1. titanium tungsten aluminum carbide TiWAlC (P3̄m1): HSE06 hybrid DFT bulk modulus 181 GPa
2. indium aluminum gallium antimonide In₂AlGa₃Sb₆ (P1): MACE-MPA-0 (machine-learned potential) bulk modulus 46 GPa
3. HfTaCd intermetallic (P4/nmm): DFT (PBEsol) bulk modulus 113 GPa
4. magnesium thallium oxide MgTl₂O₂ (R3̄m): rev-vdW-DF2 bulk modulus 43 GPa
5. NiIr₂ intermetallic (P3̄m1): DFT (PBEsol) bulk modulus 333 GPa
6. ordered Rb₀.₅K₁.₅NaP (P3m1): MACE-MPA-0 (machine-learned potential) bulk modulus 16 GPa
7. In4PAsBi2 (P-42m): DFT (PBEsol) bulk modulus 46 GPa
8. copper silver antimonide CuAgSb (P4/nmm): DFT (PBEsol) bulk modulus 100 GPa
9. cesium lanthanum telluride CsLaTe₂ (R3̄m): optB88-vdW bulk modulus 28 GPa
10. hafnium molybdenum nitride HfMoN₂ (P6̄): PET-OMAD-S (machine-learned potential) bulk modulus 272 GPa
11. potassium magnesium gallium oxide KMg₂GaO₄ (I4̄2m): DFT (PBEsol) bulk modulus 90 GPa
12. calcium arsenide CaAs₂ (P2₁/m): MACE-MPA-0 (machine-learned potential) bulk modulus 48 GPa